DFT results

crystal; case; functional; remark; result
•Si≡Si3 defect near the SiO2/Si(001) interface in model 3; 0.8 Å into the Si from interface 2, total charge +1, reaction: Si-H + H on an anion → bare Si + H2; HISS + transition-state theory with a kT/h prefactor; "one path at one site in one model; the H2 is bound to the site; the reactants have a lower arrangement; the same calculation in HSE06 missed its lab check"; "log10 of the zero-point-corrected forward rate per second (at 125 °C) 9.7; log10 of the zero-point-corrected forward rate per second (at 400 °C) 11.3"
regular Si-O bond near the interface of monoclinic HfO2(001) on amorphous SiO2; 0.6 Å into the amorphous SiO2 from interface 1, total charge 0, reaction: Si-O + H2O → Si-OH + H-O; HISS + transition-state theory with a kT/h prefactor; "one path at one site in one model; the bonds that change differ from those named; not checked against measurements"; "log10 of the zero-point-corrected forward rate per second (at 125 °C) -7.0; log10 of the zero-point-corrected forward rate per second (at 400 °C) 1.4; log10 of the zero-point-corrected reverse rate per second (at 125 °C) -5.7; log10 of the zero-point-corrected reverse rate per second (at 400 °C) 2.1"
SiO2/Si0.75Ge0.25(110) strained to Si; Si dangling bond (backed by three Si, a centre of the Pb family) near the interface, 0.9 Å into the Si0.75Ge0.25 from interface 1, total charge +1, reaction: Si-H + H in a bond of the channel → bare Si + H2; HISS + transition-state theory with a kT/h prefactor; "one path at one site in one model; the same calculation in HSE06 missed its lab check"; "log10 of the zero-point-corrected forward rate per second (at 125 °C) 0.0; log10 of the zero-point-corrected forward rate per second (at 400 °C) 5.5; log10 of the zero-point-corrected reverse rate per second (at 125 °C) 5.3; log10 of the zero-point-corrected reverse rate per second (at 400 °C) 8.6"
an O vacancy near the interface of amorphous Al2O3 on amorphous InGa3Zn2O8; 6.7 Å into the amorphous InGa3Zn2O8 from interface 2, total charge +1, reaction: H in the O vacancy → the vacancy + H on a nearby anion; HSE06 + transition-state theory with a kT/h prefactor; "one path at one site in one model; more than one step, with one saddle converged; not checked against measurements"; "log10 of the zero-point-corrected forward rate per second (at 125 °C) -3.5; log10 of the zero-point-corrected forward rate per second (at 400 °C) 3.4"
near-interface O vacancy in the nitrided SiO2/4H-SiC system on the polar (0001) and (000-1) faces; 0.4 Å into the amorphous SiO2 from interface 1, the Si face, (0001), of 4H-SiC against nitrided SiO2, total charge 0, reaction: Si-Si + H2O → Si-OH + H-Si; r²SCAN + transition-state theory with a kT/h prefactor; "one path at one site in one model; may include a change elsewhere in the stack; an end point may not be fully relaxed; not checked against measurements"; "log10 of the zero-point-corrected forward rate per second (at 125 °C) 2.0; log10 of the zero-point-corrected forward rate per second (at 400 °C) 6.7; log10 of the zero-point-corrected reverse rate per second (at 125 °C) -11.3; log10 of the zero-point-corrected reverse rate per second (at 400 °C) -1.2"
Si_2O≡Si dangling bond near the Si(001)/HfSiO4 interface; 0.6 Å into the Si from interface 2, the lower (001) face of Si against HfSiO4, total charge +1, reaction: Si-H + H on an anion → bare Si + H2; r²SCAN + transition-state theory with a kT/h prefactor; "one path at one site in one model; the reactants have a lower arrangement; the same calculation in HSE06 missed its lab check"; "log10 of the zero-point-corrected forward rate per second (at 125 °C) 6.1; log10 of the zero-point-corrected forward rate per second (at 400 °C) 9.1"
a Ga dangling bond (backed by three N) near the interface of Al2O3 on Al0.25Ga0.75N(0001); 0.9 Å into the Al0.25Ga0.75N from interface 1, the Ga face, (0001), of Al0.25Ga0.75N against Al2O3, total charge 0, reaction: Ga-H + HF → Ga-F + H2; HSE06 + transition-state theory with a kT/h prefactor; "one path at one site in one model; an end point may not be fully relaxed; not checked against measurements"; "log10 of the zero-point-corrected forward rate per second (at 125 °C) 9.4; log10 of the zero-point-corrected forward rate per second (at 400 °C) 11.1"
an O vacancy near the interface of amorphous HfO2 on amorphous InGaZnO4; 2.4 Å into the amorphous InGaZnO4 from interface 1, total charge +2, reaction: H in the O vacancy + H on a nearby anion → the vacancy + H2; HSE06 + transition-state theory with a kT/h prefactor; "one path at one site in one model; not checked against measurements"; "log10 of the zero-point-corrected forward rate per second (at 125 °C) 1.8; log10 of the zero-point-corrected forward rate per second (at 400 °C) 6.6; log10 of the zero-point-corrected reverse rate per second (at 125 °C) 5.8; log10 of the zero-point-corrected reverse rate per second (at 400 °C) 8.9"
V_O near the a-SiO2/a-InGaZnO4 interface; 1.3 Å into the amorphous InGaZnO4 from interface 1, total charge 0, reaction: the O vacancy + H2 → 2 H on its cations; HISS + transition-state theory with a kT/h prefactor; "one path at one site in one model; not checked against measurements"; "log10 of the zero-point-corrected forward rate per second (at 125 °C) 3.1; log10 of the zero-point-corrected forward rate per second (at 400 °C) 7.3; log10 of the zero-point-corrected reverse rate per second (at 125 °C) -1.7; log10 of the zero-point-corrected reverse rate per second (at 400 °C) 4.5"
V_O near the a-HfO2/a-In2O3 interface; 2.4 Å into the amorphous In2O3 from interface 1, total charge +1, reaction: H in the O vacancy → the vacancy + H on a nearby anion; HISS + transition-state theory with a kT/h prefactor; "one path at one site in one model; an end point may not be fully relaxed; may include a change elsewhere in the stack; not checked against measurements"; "log10 of the zero-point-corrected forward rate per second (at 125 °C) -6.1; log10 of the zero-point-corrected forward rate per second (at 400 °C) 1.9"
an O vacancy near the interface of HfO2/SiO2 on Si0.75Ge0.25(001) strained to Si; 0.3 Å into the Si0.75Ge0.25 from interface 1, the upper (001) face of Si0.75Ge0.25 against SiO2, total charge 0, reaction: Si-Si + HF → Si-F + H-Si; HSE06 + transition-state theory with a kT/h prefactor; "one path at one site in one model; not checked against measurements"; "log10 of the zero-point-corrected forward rate per second (at 125 °C) -1.7; log10 of the zero-point-corrected forward rate per second (at 400 °C) 4.5; log10 of the zero-point-corrected reverse rate per second (at 125 °C) -8.4; log10 of the zero-point-corrected reverse rate per second (at 400 °C) 0.5"
threefold-coordinated Ge with two O and one Ge neighbours and an unpaired dangling bond, near the GeO2/Ge(001) interface (model 2); 1.1 Å into the amorphous GeO2 from interface 1, total charge 0, reaction: Ge• + H2 → Ge-H + H; HISS + transition-state theory with a kT/h prefactor; "one path at one site in one model; not checked against measurements"; "log10 of the zero-point-corrected forward rate per second (at 125 °C) -0.1; log10 of the zero-point-corrected forward rate per second (at 400 °C) 5.5"